First-principles data

Ag3Au3Sn2 [P-6m2, #187] was studied in r²SCAN, where its phonon-induced electrical resistivity parallel to the basal plane at room temperature equals 25.07 μΩ·cm, its ρ_ph(300 K) along c equals 18.08 μΩ·cm, its electron-phonon coupling constant λ equals 0.618 and its average distance an electron travels between collisions at room temperature equals 6.934 nm.